{"compound": "bare Pd(111)", "system": "I atom (bonded to 3 Pd of the surface; one of 2 alike) of reacted SiH2I2 (split into SiH (on Pd), H (on Pd) and 2 × I (on Pd)), coverage 0.95 per nm²", "method": "RPBE ΔSCF on r²SCAN+rVV10 geometries", "remark": "not checked against measurements; other products may be lower", "I 3d5/2 BE shift (after adding the work function of the surface without adsorbates, reference: I attached to Si in SiH2I2 vapor) [eV]": -2.18}